Computed values

compound & case & theory & d(Al–N) at the transition state for the bond being cleaved [Å] & imaginary frequency of the transition state (magnitude, rigid slab) [cm-1] & net atomic Bader charges summed over the adsorbate in the transition state [e] & ZPE correction to the forward barrier [eV] \\
\hline
the reaction Al(Me-amd)Cl2* → AlCl2* + Me-amd* on Al/Ru-terminated RuAl(110) & Me-amd: N,N'-dimethylacetamidinate & rev-vdW-DF2 & 2.61 & 8 & -0.67 & -0.02 \\